Simulation summary

Compound & Space group & Case & Functional & Remark & Calculated band gap E$_{g}$ [eV] \\
\hline
Pu$_{2}$Ni$_{2}$Sn & P4/mbm & (100) surface, film thickness 7.0 Å & HSE06 & not the ground state & 0.0 \\